{"compound": "interstitial O in the Cu(111) subsurface", "system": "2.0 × 10¹⁴ O atoms/cm², most stable position down to a depth of 2.15 Å", "method": "rev-vdW-DF2", "ν_min(O) (lowest of 3 modes, fixed host) [cm⁻¹]": 281, "wavenumber ν̃ of the second highest of three localised oxygen vibrations in a static lattice [cm⁻¹]": 431, "O vib. freq. (fixed host, max. of 3 modes) [cm⁻¹]": 434}
{"compound": "one additional O atom incorporated in an amorphous Ti35Al15N50 matrix", "system": "in one cell, at the highest saddle of the easiest endless path, with nearby atoms Ti 1.86, Ti 1.95, N 2.51 Å away", "method": "DFT (r2SCAN)", "remark": "a learned potential made the glass; no mode is imaginary here, as the unstable one also moves the host", "oxygen vibrational wavenumber in the fixed host (lowest of three modes) [cm⁻¹]": 154, "frozen-host O vibrational frequency ν2 (second of three in ascending order) [cm⁻¹]": 457, "ω_max of the three O vibrational modes in the frozen-host approximation [cm⁻¹]": 577}
{"compound": "transition state for O diffusion into Ir(111)", "system": "the most weakly bound atom of an adsorbed layer of 10.3 O atoms/nm² (6 per cell), with the others left on the surface, between its most stable site up to 2.15 Å deep and that 2.15 to 4.3 Å deep", "method": "rev-vdW-DF2", "ν⊥(O) (lower of two modes perpendicular to the path, fixed host) [cm⁻¹]": 473, "O vib. freq. (fixed host, higher of 2 modes ⊥ to path) [cm⁻¹]": 713}